SnLaMg (P4/nmm, No. 129), neutral C interstitial (C_i), 24-atom cell
functional: DFT-r2SCAN
DOS within ~0.4 eV of E_F: 0.556 states/eV per atom

alpha-AgMgSb, Au-for-Ag substitution (Au_Ag) (9-fold site), 1 in 8
functional: DFT-PBEsol
DOS within ~0.4 eV of E_F: 0.120 states/eV per atom

Zn6Au3Ca2 (P31m, No. 157), neutral Zn-on-Au antisite (Zn_Au), 33-atom cell
functional: DFT-HSE06
DOS within ~0.4 eV of E_F: 0.345 states/eV per atom

AlB2-type NbB2 (P6/mmm, No. 191), S-for-B substitution (S_B), 1 in 16
functional: DFT-PBEsol
DOS within ~0.4 eV of E_F: 0.403 states/eV per atom

V2Te (P4/nmm, No. 129), I-for-Te substitution (I_Te), 1 in 8
functional: vdW-DF2
DOS within ~0.4 eV of E_F: 0.986 states/eV per atom

InNb2Hf2 (I4/mmm, No. 139)
functional: MS-PBEl
DOS within ~0.4 eV of E_F: 0.880 states/eV per atom

Co5Ru3 (Cmm2, No. 35), neutral Co monovacancy (V_Co) (next to 6 Co and 6 Ru), 32-atom cell
functional: DFT-r2SCAN
DOS within ~0.4 eV of E_F: 1.095 states/eV per atom
electron spin polarization in an energy window around E_F: -15.82 %
M_tot per cell: 34.54 μ_B
largest local magnetic moment (spin contribution): 1.962 μ_B

Ga2AuLa (R-3m, No. 166), neutral La monovacancy (V_La), 32-atom cell
functional: OFR2
DOS within ~0.4 eV of E_F: 0.495 states/eV per atom

TiZr3B2 (Cm, No. 8)
functional: DFT-PBEsol
DOS within ~0.4 eV of E_F: 0.806 states/eV per atom
G_VRH: 75.42 GPa
polycrystalline Young's modulus (Hill): 190.6 GPa
ω_max(Γ) of the simulation cell: 655.2 cm^-1
Zr2B–Ti2B mixing energy (C2/m endmembers as reference): 36.37 meV atom⁻¹
polycrystalline Poisson's ratio ν (Hill average): 0.263

Al3Cu2 (P-3m1, No. 164), Nb-for-Al substitution (Nb_Al) (11-fold site), 1 in 18
functional: DFT (LDA)
DOS within ~0.4 eV of E_F: 0.312 states/eV per atom

Nb9Ta7 (Pm-3m, No. 221), neutral Ta monovacancy (V_Ta) (site 1 of 3), 32-atom cell
functional: DFT-HSE06
DOS within ~0.4 eV of E_F: 0.959 states/eV per atom

Y5Ge3 (P63/mcm, No. 193), As-for-Ge substitution (As_Ge), 1 in 12
functional: r²SCAN+SOC
DOS within ~0.4 eV of E_F: 0.548 states/eV per atom

TaSiC2 (P-4m2, No. 115), neutral C monovacancy (V_C) (next to 2 Si and 2 Ta), 32-atom cell
functional: r²SCAN+SOC
DOS within ~0.4 eV of E_F: 0.308 states/eV per atom

HfTaSnS6 (P3m1)
functional: rVV10
DOS within ~0.4 eV of E_F: 0.258 states/eV per atom

Sc6Se5S (C2/m, No. 12), neutral Sc-on-Se antisite (Sc_Se) (site 2 of 3), 36-atom cell
functional: DFT-PBEsol
DOS within ~0.4 eV of E_F: 0.567 states/eV per atom

SnHf3Se6Te2, two-dimensional crystal
functional: HISS
DOS within ~0.4 eV of E_F: 0.070 states/eV per atom

Co6HfAs4 (P-6m2, No. 187), neutral O interstitial (O_i), 33-atom cell
functional: SG4
DOS within ~0.4 eV of E_F: 0.719 states/eV per atom

Ni4MnY (F-43m, No. 216), Zr-for-Y substitution (Zr_Y), 1 in 4
functional: DFT-r2SCAN
DOS within ~0.4 eV of E_F: 0.719 states/eV per atom
electron spin polarization in an energy window around E_F: -46.09 %
M_tot per cell: 21.66 μ_B
largest local magnetic moment (spin contribution): 4.090 μ_B

TaIr (P4/mmm)
functional: DFT-r2SCAN
DOS within ~0.4 eV of E_F: 0.709 states/eV per atom

Pt4S2Se3Te3 (Pm, No. 6), I-for-Te substitution (I_Te) (site 2 of 3), 8.33% I
functional: HSE06+D3(BJ)
remark: doubtful: it relaxed to a cell whose proportions differ from the given one's by over 8%
DOS within ~0.4 eV of E_F: 0.231 states/eV per atom

VMnSe3 (Pm, No. 6), neutral Mn monovacancy (v_Mn), 30-atom cell
functional: rVV10
remark: doubtful: the cells may be in different spin or electronic states, so their differences needn't come from the stated change
DOS within ~0.4 eV of E_F: 0.606 states/eV per atom
electron spin polarization in an energy window around E_F: 10.89 %
M_tot per cell: 4.621 μ_B

Yb2SnGe2 (P4/mbm), neutral Ge-on-Sn antisite, 30-atom cell
functional: DFT-PBEsol
remark: doubtful: the average over energy may be far from the value at the Fermi level itself, and can even change the other way
DOS within ~0.4 eV of E_F: 4.203 states/eV per atom

Pd9Nb2Y (I4/mmm, No. 139)
functional: r²SCAN+D3(BJ)-ATM
DOS within ~0.4 eV of E_F: 0.409 states/eV per atom

Fe4Co4Ni5 (I4/m), neutral Ni vacancy (next to 4 Fe and 8 Ni), 26-atom cell
functional: HSE12s
DOS within ~0.4 eV of E_F: 0.185 states/eV per atom
electron spin polarization in an energy window around E_F: 12.64 %
M_tot per cell: 50.23 μ_B
largest local magnetic moment (spin contribution): 3.376 μ_B